First-principles data

Compound, Space group, Case, Theory, Energy relative to the unstrained cell [meV/atom], "Mean in-plane stress, positive in tension [GPa]"
BaO6SrTi2, #8, "+4.5% (001) biaxial strain, out-of-plane dimension fixed", r²SCAN, 34.32, 8.203